DFT results

We ran r2SCAN shifted to the HSE06 gap on RbLiCd₃O₄ (#8) and found that its refractive index at long wavelengths is 2.01, its electronic permittivity is 4.05, its refractive index at 589 nm is 2.29, its birefringence at long wavelengths is 0.039, its birefringence at 589 nm is 0.132 and its onset of direct absorption at 1 per μm is 2.12 eV.
We ran r2SCAN on Sr3Rh3Ga8 (Immm) and found that its formation energy is -0.56 eV per atom.